First-principles data

Q: What does HISS give for TiTaCu (P4/nmm) (at 9 GPa)?
A: The density of states within about 0.2 eV of the Fermi level is 0.721 states/eV per atom.